Computed values

Crystal & Case & Method & Remark & Result \\
\hline
HF + Si(OH)₃(OSiH₃) → SiH₃(OH) + SiF(OH)₃ (in water) & in pure water, 1 M undissociated molecules, continuum solvation only & LC-ωPBE-D3(BJ)/SMD//B3LYP-D4 & checked against only a few measurements; the continuum hydrates HF too weakly & free-energy change ΔG from reactants to products at 25 °C -26.5 kJ/mol \\
aqueous reaction H3PO4 + Ga(OH)2(OGaF2(H2O))(H2O) → P(O)(OH)2(OGaF2(H2O)) + Ga(OH)3(H2O) & in pure water, 1 M undissociated molecules, continuum solvation only & r2SCAN-D4/SMD//B3LYP-D4 & checked against only a few measurements & free-energy change ΔG from reactants to products at 25 °C 11.6 kJ/mol \\
step SiF₃(OSi(OSiH₃)₃) + H₂O → SiF₃(OH) + Si(OH)(OSiH₃)₃ in aqueous medium & in pure water, 1 M undissociated molecules, continuum solvation only & DLPNO-CCSD(T)/CBS//B3LYP-D4 plus ωB97M-V/SMD solvation & checked against only a few measurements & free-energy change ΔG from reactants to products at 25 °C -3.1 kJ/mol \\
aqueous-phase reaction between Si(NH₂)₃(NHSiH₃) and H₃PO₄ giving Si(NH₂)₂(NHSiH₃)(OP(O)(OH)₂) and NH₃ & in pure water, 1 M undissociated molecules, continuum solvation only & ωB97M-V/C-PCM//B3LYP-D4 & checked against only a few measurements & free-energy change ΔG from reactants to products at 25 °C -70.6 kJ/mol \\
CH₃C(O)OOH + SiH(OSiH₃)₃ → CH₃COOH + Si(OH)(OSiH₃)₃ (in water) & in pure water, 1 M undissociated molecules, continuum solvation only & ωB97M-V/SMD//B3LYP-D4 & checked against only a few measurements & free-energy change ΔG from reactants to products at 25 °C -446.1 kJ/mol; electronic reaction energy -455.8 kJ/mol \\
the aqueous reaction HOCl + GeH2(SiH3)2 → HCl + GeH2(SiH3)(OSiH3) & undissociated molecules at 1 mol/L in pure water, no explicit solvent & DLPNO-CCSD(T)/CBS//B3LYP-D4 plus ωB97M-V/SMD solvation & checked against only a few measurements & free-energy change ΔG from reactants to products at 25 °C -333.9 kJ/mol \\
formation of SnF₂(OH)₂ and Sn(OH)₄ from HF and Sn(OH)₃(OSnF(OH)₂) in an aqueous medium & in pure water, 1 M undissociated molecules, continuum solvation only & ωB97M-V/C-PCM//B3LYP-D4 & checked against only a few measurements & free-energy change ΔG from reactants to products at 25 °C -19.9 kJ/mol \\
the aqueous reaction HCl + In(OH)2(AsH2)(H2O) → AsH3 + InCl(OH)2(H2O) & undissociated molecules at 1 mol/L in pure water, no explicit solvent & ωB97M-V/C-PCM//B3LYP-D4 & checked against only a few measurements & free-energy change ΔG from reactants to products at 25 °C -47.3 kJ/mol \\
reaction in water with reactants CH₃COOH and Si(CH₃)(OSiH₃)₃ and products Si(CH₃)(OSiH₃)₂(OC(O)(CH₃)) and SiH₃(OH) & in pure water, 1 M undissociated molecules, continuum solvation only & LC-ωPBE-D3(BJ)/SMD//B3LYP-D4 & checked against only a few measurements & free-energy change ΔG from reactants to products at 25 °C 27.4 kJ/mol \\
the aqueous reaction C8H24O4Si4 (SMILES C[Si]1(C)O[Si](C)(C)O[Si](C)(C)O[Si](C)(C)O1) + H2O → Si(OH)(CH3)2(OSi(CH3)2(OSi(CH3)2(OSi(OH)(CH3)2))) & undissociated molecules at 1 mol/L in pure water, no explicit solvent & ωB97M-V/C-PCM//B3LYP-D4 & checked against only a few measurements & free-energy change ΔG from reactants to products at 25 °C 30.9 kJ/mol \\
H₂O₂ + GeH₂(GeH₃)₂ → GeH(OOH)(GeH₃)₂ + H₂ (in water) & in pure water, 1 M undissociated molecules, continuum solvation only & r2SCAN-D4/SMD//B3LYP-D4 & checked against only a few measurements & free-energy change ΔG from reactants to products at 25 °C 3.3 kJ/mol \\
formation of Si(OH)₄ and Sn(OH)₄ from H₂O and Sn(OH)₃(OSi(OH)₃) in an aqueous medium & in pure water, 1 M undissociated molecules, continuum solvation only & ωB97M-V/C-PCM//B3LYP-D4 & checked against only a few measurements & free-energy change ΔG from reactants to products at 25 °C -5.3 kJ/mol \\
the aqueous reaction H3PO4 + In(OH)2(OIn(OH)2(H2O))(H2O) → P(O)(OH)2(OIn(OH)2(H2O)) + In(OH)3(H2O) & undissociated molecules at 1 mol/L in pure water, no explicit solvent & DLPNO-CCSD(T)/CBS//B3LYP-D4 plus ωB97M-V/SMD solvation & checked against only a few measurements & free-energy change ΔG from reactants to products at 25 °C -13.7 kJ/mol \\
CH₃C(O)OOH + SiH(GeH₃)₂(SiH₃) → CH₃COOH + SiH(GeH₃)₂(OSiH₃) (in water) & in pure water, 1 M undissociated molecules, continuum solvation only & DLPNO-CCSD(T)/CBS//B3LYP-D4 plus ωB97M-V/SMD solvation & checked against only a few measurements & free-energy change ΔG from reactants to products at 25 °C -490.2 kJ/mol \\
NH₂OH + GeH₂(GeH₃)₂ → GeH(GeH₃)₂(ONH₂) + H₂ (in water) & in pure water, 1 M undissociated molecules, continuum solvation only & ωB97M-V/SMD//B3LYP-D4 & checked against only a few measurements & free-energy change ΔG from reactants to products at 25 °C 9.4 kJ/mol; electronic reaction energy 14.1 kJ/mol \\
Si(OH)₃(CH₃) + H₂O → CH₄ + Si(OH)₄ (in water) & in pure water, 1 M undissociated molecules, continuum solvation only & PBE0-D3(BJ)/SMD//B3LYP-D4 & checked against only a few measurements & free-energy change ΔG from reactants to products at 25 °C -93.7 kJ/mol \\